{"compound": "unsupported (110) slab of rutile TiO2 (space group P42/mnm) containing 6 cation layers", "system": "2×1 cell, bare, 2 Sm_Ti + 1 V_O per 38 Å² cell, dopants in the second cation layer", "method": "one-shot HSE06 on r2SCAN+rVV10 orbitals and geometries", "remark": "the same calculation in r2SCAN+rVV10 missed its lab check", "segregation energy relative to the film centre, negative if favourable [eV per Sm]": -0.270}